Computed values

Calculations on a Cd dopant on a Mg site in half-Heusler MgNiSb (F-43m) (12.5% Cd) with r2SCAN+SOC yield a density of states within about 0.4 eV of the Fermi level of 0.460 states/eV per atom.